Relaxed structures from a DFT study of MoH2Cp2 adsorbed on Mo(110) precovered with 10.3 CO per nm²

They can include metastable forms and reference structures, such as a clean host or a free molecule. Learned potentials proposed many of the starting structures, and made any amorphous part.

A slab (C28H12Mo101O18), relaxed in rev-vdW-DF2 with the first 50 atoms held:
159
Lattice="13.6343 0 0 -4.5448 12.8545 0 0 0 30" pbc="T T F"
Mo 0 0 6
Mo 2.727 0 6
Mo 5.454 0 6
Mo 8.181 0 6
Mo 10.907 0 6
Mo -0.909 2.571 6
Mo 1.818 2.571 6
Mo 4.545 2.571 6
Mo 7.272 2.571 6
Mo 9.998 2.571 6
Mo -1.818 5.142 6
Mo 0.909 5.142 6
Mo 3.636 5.142 6
Mo 6.363 5.142 6
Mo 9.089 5.142 6
Mo -2.727 7.713 6
Mo 0 7.713 6
Mo 2.727 7.713 6
Mo 5.454 7.713 6
Mo 8.181 7.713 6
Mo -3.636 10.284 6
Mo -0.909 10.284 6
Mo 1.818 10.284 6
Mo 4.545 10.284 6
Mo 7.272 10.284 6
Mo 0.909 1.286 8.226
Mo 3.636 1.286 8.226
Mo 6.363 1.286 8.226
Mo 9.089 1.286 8.226
Mo 11.816 1.286 8.226
Mo 0 3.856 8.226
Mo 2.727 3.856 8.226
Mo 5.454 3.856 8.226
Mo 8.181 3.856 8.226
Mo 10.907 3.856 8.226
Mo -0.909 6.427 8.226
Mo 1.818 6.427 8.226
Mo 4.545 6.427 8.226
Mo 7.272 6.427 8.226
Mo 9.999 6.427 8.226
Mo -1.818 8.998 8.226
Mo 0.909 8.998 8.226
Mo 3.636 8.998 8.226
Mo 6.363 8.998 8.226
Mo 9.089 8.998 8.226
Mo -2.727 11.569 8.226
Mo 0 11.569 8.226
Mo 2.727 11.569 8.226
Mo 5.454 11.569 8.226
Mo 8.181 11.569 8.226
Mo 2.714 0.004 10.441
Mo 8.178 0.012 10.443
Mo 1.816 2.58 10.434
Mo 4.541 2.57 10.443
Mo 7.263 2.562 10.432
Mo 3.641 5.145 10.418
Mo 9.099 5.144 10.44
Mo -1.812 5.164 10.407
Mo 0.918 5.152 10.404
Mo -0.006 7.723 10.441
Mo 5.461 7.716 10.425
Mo -0.923 10.285 10.445
Mo 1.799 10.295 10.428
Mo -4.542 12.847 10.421
Mo 0.896 12.853 10.45
Mo 9.974 2.575 10.453
Mo 12.703 2.562 10.462
Mo 6.383 5.159 10.455
Mo 2.742 7.735 10.451
Mo 8.162 7.723 10.495
Mo 10.897 7.719 10.451
Mo 4.558 10.278 10.489
Mo 7.28 10.284 10.488
Mo 9.981 10.28 10.459
Mo 6.371 12.849 10.479
Mo 11.85 1.2 12.597
Mo 9.094 1.292 12.638
Mo -0.057 3.81 12.647
Mo 4.542 6.377 12.629
Mo 7.263 6.407 12.603
Mo 3.644 8.98 12.569
Mo 0.856 1.248 12.677
Mo 3.611 1.279 12.675
Mo 6.388 1.298 12.693
Mo 2.681 3.812 12.658
Mo 5.427 3.82 12.667
Mo 10.865 3.824 12.652
Mo 8.181 3.927 12.673
Mo -0.899 6.388 12.658
Mo 1.838 6.407 12.662
Mo 10.007 6.43 12.682
Mo -1.812 9.004 12.69
Mo 0.913 8.997 12.657
Mo 8.145 11.542 12.706
Mo -2.751 11.577 12.659
Mo -0.005 11.583 12.672
Mo 2.742 11.572 12.659
Mo 5.484 11.552 12.659
Mo 6.298 8.922 12.779
Mo 9.085 8.99 12.753
C 10.432 2.492 14.031
H 8.849 10.457 14.174
C 5.446 5.714 14.319
C 1.901 8.425 14.321
C 7.296 0.744 14.42
C -0.012 5.729 14.38
C 10.793 5.726 14.425
C 2.764 5.845 14.389
H 5.342 8.143 14.354
C -0.887 8.405 14.406
C 0.812 10.976 14.431
C 3.582 10.975 14.367
C 1.427 0.631 14.508
C 4.296 0.621 14.473
C -0.221 2.922 14.469
C 5.853 3.039 14.501
C 9.988 8.367 14.471
C -2.061 10.953 14.456
H 5.902 11.276 14.488
C 2.929 3.121 14.556
C 8.267 4.426 14.653
O 10.215 1.522 14.761
H 7.957 7.584 14.961
Mo 7.256 10.398 15.12
C 5.961 8.591 15.245
O 2.216 8.354 15.45
H 12.702 0.451 15.533
O 7.589 0.649 15.548
O 0.171 5.59 15.526
O 5.701 5.647 15.464
O 2.942 5.763 15.543
O -0.678 8.273 15.548
O 3.763 10.804 15.513
O 4.449 0.503 15.622
O -0.387 2.689 15.602
O 11.006 5.505 15.552
C 7.255 8.065 15.638
O 10.205 8.26 15.621
O -1.9 10.812 15.606
O 0.973 10.839 15.578
O 1.569 0.535 15.662
O 5.917 2.905 15.655
O 2.959 2.97 15.705
O 8.321 4.62 15.791
C 7.862 12.421 16.08
H 5.643 12.698 16.32
C 5.143 8.505 16.456
H 4.116 8.844 16.532
H -3.827 11.357 16.481
C 6.539 12.12 16.522
C 8.732 11.412 16.602
C 7.174 7.665 17.005
C 6.6 10.96 17.343
C 7.95 10.527 17.395
C 5.884 7.92 17.482
H 7.993 7.199 17.553
H 5.753 10.517 17.853
H 8.341 9.684 17.955
H 5.521 7.741 18.492

A slab (C28H12Mo101O18), relaxed in rev-vdW-DF2 with the first 50 atoms held:
159
Lattice="13.6343 0 0 -4.5448 12.8545 0 0 0 30" pbc="T T F"
Mo 0 0 6
Mo 2.727 0 6
Mo 5.454 0 6
Mo 8.181 0 6
Mo 10.907 0 6
Mo -0.909 2.571 6
Mo 1.818 2.571 6
Mo 4.545 2.571 6
Mo 7.272 2.571 6
Mo 9.998 2.571 6
Mo -1.818 5.142 6
Mo 0.909 5.142 6
Mo 3.636 5.142 6
Mo 6.363 5.142 6
Mo 9.089 5.142 6
Mo -2.727 7.713 6
Mo 0 7.713 6
Mo 2.727 7.713 6
Mo 5.454 7.713 6
Mo 8.181 7.713 6
Mo -3.636 10.284 6
Mo -0.909 10.284 6
Mo 1.818 10.284 6
Mo 4.545 10.284 6
Mo 7.272 10.284 6
Mo 0.909 1.286 8.226
Mo 3.636 1.286 8.226
Mo 6.363 1.286 8.226
Mo 9.089 1.286 8.226
Mo 11.816 1.286 8.226
Mo 0 3.856 8.226
Mo 2.727 3.856 8.226
Mo 5.454 3.856 8.226
Mo 8.181 3.856 8.226
Mo 10.907 3.856 8.226
Mo -0.909 6.427 8.226
Mo 1.818 6.427 8.226
Mo 4.545 6.427 8.226
Mo 7.272 6.427 8.226
Mo 9.999 6.427 8.226
Mo -1.818 8.998 8.226
Mo 0.909 8.998 8.226
Mo 3.636 8.998 8.226
Mo 6.363 8.998 8.226
Mo 9.089 8.998 8.226
Mo -2.727 11.569 8.226
Mo 0 11.569 8.226
Mo 2.727 11.569 8.226
Mo 5.454 11.569 8.226
Mo 8.181 11.569 8.226
Mo 8.175 0.025 10.448
Mo 1.812 2.577 10.443
Mo 4.531 2.562 10.448
Mo 0.925 5.135 10.425
Mo 3.637 5.138 10.414
Mo 6.368 5.144 10.448
Mo -1.804 5.168 10.434
Mo 2.754 7.741 10.428
Mo 5.495 7.705 10.423
Mo 10.896 7.734 10.421
Mo 1.803 10.296 10.429
Mo 9.994 10.278 10.45
Mo -4.535 12.847 10.421
Mo -1.829 12.853 10.446
Mo 10.91 -0.001 10.461
Mo 7.252 2.575 10.455
Mo 9.971 2.584 10.461
Mo 12.708 2.558 10.461
Mo 9.075 5.151 10.456
Mo -0.007 7.707 10.457
Mo 8.164 7.708 10.491
Mo -0.914 10.285 10.451
Mo 4.564 10.284 10.485
Mo 7.29 10.286 10.466
Mo 0.902 12.852 10.453
Mo 11.836 1.161 12.598
Mo 9.094 1.305 12.629
Mo -0.937 6.402 12.582
Mo 1.787 6.367 12.65
Mo 4.498 6.365 12.586
Mo 9.965 6.412 12.629
Mo 3.637 8.944 12.555
Mo 5.483 11.564 12.64
Mo 0.869 1.246 12.728
Mo 3.627 1.274 12.69
Mo 6.365 1.294 12.701
Mo 2.685 3.805 12.679
Mo 5.387 3.838 12.685
Mo 10.839 3.812 12.671
Mo -0.034 3.852 12.678
Mo 8.086 3.923 12.677
Mo -1.813 8.968 12.689
Mo 0.927 8.966 12.659
Mo 9.11 8.996 12.732
Mo 8.149 11.525 12.664
Mo -2.727 11.562 12.677
Mo 0.005 11.56 12.677
Mo 2.753 11.573 12.672
Mo 7.249 6.402 12.758
Mo 6.326 8.914 12.752
C 10.566 2.41 14.009
H 5.662 10.27 14.039
H 8.906 10.517 14.113
H 5.522 7.888 14.183
C -0.076 2.217 14.34
C -0.887 8.192 14.335
C 2.011 8.377 14.269
C 7.304 0.803 14.429
C -0.74 4.647 14.394
C -1.966 10.834 14.417
C 0.839 10.93 14.423
C 3.575 11.023 14.404
C 1.546 0.398 14.461
C 4.365 0.648 14.48
C 4.504 5.668 14.5
C 10.247 5.756 14.515
C 9.888 8.496 14.543
C 2.83 3.094 14.581
C 5.757 3.183 14.573
C 1.749 5.699 14.572
O 10.447 1.374 14.679
C 8.383 3.679 14.694
H 8.303 6.889 14.744
Mo 7.262 10.284 14.902
C 6.432 8.157 14.979
C 7.309 6.981 15.192
O -0.648 7.898 15.444
O 2.437 8.303 15.365
O -0.357 2.23 15.487
O -0.925 4.87 15.522
O 3.805 10.816 15.534
O 1.669 0.29 15.62
O 4.532 0.511 15.625
O 7.617 0.717 15.554
O 4.416 5.469 15.641
O -1.796 10.661 15.563
O 0.996 10.767 15.569
H 12.818 0.226 15.75
O 2.817 2.912 15.726
O 5.779 3.026 15.723
O 1.691 5.558 15.719
O 10.277 5.614 15.669
O 10.163 8.366 15.671
O 8.502 3.535 15.833
C 5.563 8.158 16.164
H 4.643 8.731 16.234
C 7.915 12.15 16.165
H 5.709 12.518 16.338
C 7.059 6.467 16.466
H -3.839 10.958 16.484
C 6.563 11.868 16.505
C 8.718 11.043 16.585
H 7.622 5.666 16.942
C 6.001 7.196 17.059
C 7.86 10.077 17.168
C 6.533 10.607 17.153
H 8.161 9.104 17.551
H 5.649 10.149 17.581
H 5.558 6.991 18.033

A slab (C28H12Mo101O18, net moment 0.7 μB), relaxed in rev-vdW-DF2 with the first 50 atoms held:
159
Lattice="13.6343 0 0 -4.5448 12.8545 0 0 0 30" pbc="T T F"
Mo 0 0 6
Mo 2.727 0 6
Mo 5.454 0 6
Mo 8.181 0 6
Mo 10.907 0 6
Mo -0.909 2.571 6
Mo 1.818 2.571 6
Mo 4.545 2.571 6
Mo 7.272 2.571 6
Mo 9.998 2.571 6
Mo -1.818 5.142 6
Mo 0.909 5.142 6
Mo 3.636 5.142 6
Mo 6.363 5.142 6
Mo 9.089 5.142 6
Mo -2.727 7.713 6
Mo 0 7.713 6
Mo 2.727 7.713 6
Mo 5.454 7.713 6
Mo 8.181 7.713 6
Mo -3.636 10.284 6
Mo -0.909 10.284 6
Mo 1.818 10.284 6
Mo 4.545 10.284 6
Mo 7.272 10.284 6
Mo 0.909 1.286 8.226
Mo 3.636 1.286 8.226
Mo 6.363 1.286 8.226
Mo 9.089 1.286 8.226
Mo 11.816 1.286 8.226
Mo 0 3.856 8.226
Mo 2.727 3.856 8.226
Mo 5.454 3.856 8.226
Mo 8.181 3.856 8.226
Mo 10.907 3.856 8.226
Mo -0.909 6.427 8.226
Mo 1.818 6.427 8.226
Mo 4.545 6.427 8.226
Mo 7.272 6.427 8.226
Mo 9.999 6.427 8.226
Mo -1.818 8.998 8.226
Mo 0.909 8.998 8.226
Mo 3.636 8.998 8.226
Mo 6.363 8.998 8.226
Mo 9.089 8.998 8.226
Mo -2.727 11.569 8.226
Mo 0 11.569 8.226
Mo 2.727 11.569 8.226
Mo 5.454 11.569 8.226
Mo 8.181 11.569 8.226
Mo 8.172 0.001 10.424
Mo 10.892 0.021 10.429
Mo 7.277 2.565 10.436
Mo 10.004 2.574 10.428
Mo -1.817 5.138 10.432
Mo 3.662 5.133 10.45
Mo 0.931 5.169 10.432
Mo -2.717 7.694 10.45
Mo -0.004 7.717 10.428
Mo 1.813 10.283 10.43
Mo 4.546 10.313 10.402
Mo 7.276 10.339 10.412
Mo -1.798 12.83 10.449
Mo 0.006 0.006 10.477
Mo 1.81 2.546 10.472
Mo 4.551 2.558 10.455
Mo 12.71 2.588 10.451
Mo 6.383 5.146 10.482
Mo 9.097 5.136 10.461
Mo 2.726 7.715 10.461
Mo 5.447 7.713 10.459
Mo 8.174 7.721 10.489
Mo -0.898 10.27 10.461
Mo 10.009 10.251 10.464
Mo 0.91 12.845 10.456
Mo 0.907 1.28 12.588
Mo 11.778 1.276 12.644
Mo -0.892 6.418 12.633
Mo 1.795 6.409 12.611
Mo 4.559 6.444 12.643
Mo 6.336 9.03 12.601
Mo 9.069 8.991 12.586
Mo 8.155 11.565 12.583
Mo 6.369 1.222 12.696
Mo 3.626 1.251 12.697
Mo 9.099 1.271 12.653
Mo -0.04 3.796 12.697
Mo 5.455 3.804 12.671
Mo 8.186 3.781 12.693
Mo 2.712 3.869 12.695
Mo 10.899 3.873 12.703
Mo 7.269 6.346 12.662
Mo 9.989 6.399 12.706
Mo -1.812 8.959 12.7
Mo 0.908 8.981 12.715
Mo 3.564 8.959 12.663
Mo -2.75 11.53 12.681
Mo 0.008 11.535 12.707
Mo 2.74 11.548 12.678
Mo 5.436 11.572 12.689
C 5.976 7.738 14.01
C -0.926 2.676 14.107
C 2.88 7.896 14.24
C 1.719 4.526 14.334
C -3.772 12.173 14.304
C 2.709 1.806 14.42
C 4.543 4.216 14.44
C 9.091 7.071 14.387
C 6.367 11.062 14.416
C 7.421 4.142 14.539
C -2.661 9.446 14.472
C -0.726 12.014 14.541
C 5.822 1.434 14.65
C 10.327 4.32 14.602
O 5.84 6.668 14.636
C 0.331 9.337 14.625
C 3.219 11.114 14.611
C 9.033 1.25 14.703
C -1.089 6.571 14.661
O 12.253 1.816 14.866
O 2.715 7.446 15.336
O 1.411 4.756 15.445
O -4.157 12.414 15.387
O 2.351 1.918 15.529
O 8.728 7.339 15.471
O 6.723 10.902 15.522
O 4.34 4.384 15.582
O -2.979 9.562 15.591
O 7.239 4.28 15.682
O 3.381 10.925 15.749
O -0.946 12.116 15.681
O 5.658 1.506 15.795
O 10.198 4.437 15.75
O -1.153 6.626 15.814
O 0.215 9.39 15.781
O 9.024 1.237 15.857
H 4.655 8.739 16.419
H 5.398 6.2 17.024
C 5.161 8.414 17.323
H 2.855 5.502 17.444
H 1.47 7.817 17.414
C 5.541 7.076 17.651
C 2.571 6.082 18.319
C 1.833 7.303 18.299
C 5.534 9.254 18.407
H 5.399 10.33 18.448
C 6.153 7.09 18.94
Mo 3.943 7.73 19.168
C 6.144 8.436 19.41
H 6.561 6.23 19.464
H 3.45 9.301 19.541
C 1.669 7.733 19.647
C 2.856 5.754 19.681
H 3.401 4.88 20.027
H 1.139 8.624 19.968
H 6.552 8.786 20.352
C 2.297 6.774 20.502
H 4.249 8.096 20.788
H 2.326 6.81 21.587

A slab (C28H12Mo101O18), relaxed in rev-vdW-DF2 with the first 50 atoms held:
159
Lattice="13.6343 0 0 -4.5448 12.8545 0 0 0 30" pbc="T T F"
Mo 0 0 6
Mo 2.727 0 6
Mo 5.454 0 6
Mo 8.181 0 6
Mo 10.907 0 6
Mo -0.909 2.571 6
Mo 1.818 2.571 6
Mo 4.545 2.571 6
Mo 7.272 2.571 6
Mo 9.998 2.571 6
Mo -1.818 5.142 6
Mo 0.909 5.142 6
Mo 3.636 5.142 6
Mo 6.363 5.142 6
Mo 9.089 5.142 6
Mo -2.727 7.713 6
Mo 0 7.713 6
Mo 2.727 7.713 6
Mo 5.454 7.713 6
Mo 8.181 7.713 6
Mo -3.636 10.284 6
Mo -0.909 10.284 6
Mo 1.818 10.284 6
Mo 4.545 10.284 6
Mo 7.272 10.284 6
Mo 0.909 1.286 8.226
Mo 3.636 1.286 8.226
Mo 6.363 1.286 8.226
Mo 9.089 1.286 8.226
Mo 11.816 1.286 8.226
Mo 0 3.856 8.226
Mo 2.727 3.856 8.226
Mo 5.454 3.856 8.226
Mo 8.181 3.856 8.226
Mo 10.907 3.856 8.226
Mo -0.909 6.427 8.226
Mo 1.818 6.427 8.226
Mo 4.545 6.427 8.226
Mo 7.272 6.427 8.226
Mo 9.999 6.427 8.226
Mo -1.818 8.998 8.226
Mo 0.909 8.998 8.226
Mo 3.636 8.998 8.226
Mo 6.363 8.998 8.226
Mo 9.089 8.998 8.226
Mo -2.727 11.569 8.226
Mo 0 11.569 8.226
Mo 2.727 11.569 8.226
Mo 5.454 11.569 8.226
Mo 8.181 11.569 8.226
Mo 2.74 0 10.438
Mo -0.895 2.562 10.448
Mo 1.833 2.569 10.444
Mo 7.252 2.557 10.446
Mo 10.018 2.585 10.411
Mo -1.808 5.146 10.446
Mo 0.913 5.139 10.446
Mo 3.638 5.137 10.442
Mo 6.364 5.138 10.431
Mo 9.1 5.141 10.436
Mo -2.727 7.712 10.447
Mo -0.001 7.705 10.443
Mo 2.728 7.708 10.446
Mo 5.451 7.714 10.427
Mo -0.91 10.279 10.424
Mo 1.82 10.272 10.427
Mo 4.552 10.285 10.443
Mo -4.529 12.84 10.433
Mo 3.641 12.826 10.447
Mo 5.468 0.013 10.458
Mo 10.903 0.002 10.454
Mo 4.548 2.569 10.451
Mo 8.187 7.731 10.456
Mo 7.245 10.302 10.475
Mo 9.981 10.269 10.453
Mo 9.082 1.316 12.537
Mo 11.857 1.279 12.63
Mo 9.043 9.022 12.627
Mo 6.384 9.083 12.639
Mo 0.044 11.592 12.644
Mo 2.772 11.605 12.645
Mo 0.921 1.289 12.685
Mo 3.681 1.295 12.683
Mo 6.383 1.272 12.702
Mo 5.471 3.835 12.671
Mo 10.88 3.821 12.723
Mo 0.002 3.854 12.683
Mo 2.743 3.865 12.684
Mo 8.168 3.881 12.658
Mo -0.928 6.428 12.676
Mo 1.811 6.434 12.682
Mo 7.255 6.448 12.653
Mo 9.982 6.436 12.667
Mo 4.546 6.468 12.666
Mo -1.831 9.022 12.663
Mo 0.895 9.024 12.674
Mo 3.607 9.035 12.653
Mo -2.712 11.588 12.654
Mo 8.171 11.572 12.673
Mo 5.419 11.596 12.785
H 7.949 1.933 14
C 10.537 1.83 14.075
H 2.361 12.659 14.163
C -2.774 9.668 14.334
C 0.031 1.879 14.407
C 7.346 4.361 14.44
C -0.823 4.461 14.438
C 0.949 7.038 14.425
C 3.665 7.021 14.409
C 6.3 6.965 14.363
C 9.064 7.041 14.361
C -1.808 7.052 14.41
C 0.025 9.644 14.405
C 2.778 9.717 14.37
C -3.168 12.421 14.442
C 3.065 1.944 14.505
C 4.699 4.246 14.502
C 10.086 4.415 14.485
C 1.929 4.45 14.453
C -0.368 12.358 14.468
C 7.241 9.752 14.74
C 5.806 10.095 14.677
C 7.983 10.99 14.896
C 5.688 11.586 14.906
C 7.083 12.087 14.886
Mo 8.462 0.447 15.074
H 5.09 9.449 15.186
H 11.901 0.195 15.308
O 10.224 1.675 15.283
H 7.573 8.879 15.301
H 8.924 11.01 15.43
O -0.253 1.951 15.542
O 6.163 7.142 15.516
O 8.898 7.265 15.501
O -3.059 9.732 15.472
O 2.654 9.878 15.529
O 4.537 4.377 15.647
O 7.22 4.494 15.597
O 9.922 4.545 15.632
O -0.97 4.59 15.587
O 1.769 4.569 15.601
O -1.98 7.184 15.556
O 0.779 7.16 15.572
O 3.509 7.156 15.56
O -0.163 9.754 15.555
O -0.443 12.48 15.628
O -3.246 12.551 15.602
O 2.906 2.066 15.652
H 5.12 11.793 15.855
H 5.827 1.666 15.976
C 6.702 1.162 16.38
H 1.529 11.849 16.428
C 2.274 12.607 16.634
C 7.903 1.789 16.83
H 8.133 2.849 16.8
C 3.511 12.377 17.276
C 8.748 0.761 17.367
H 3.87 11.402 17.602
H 9.746 0.916 17.77
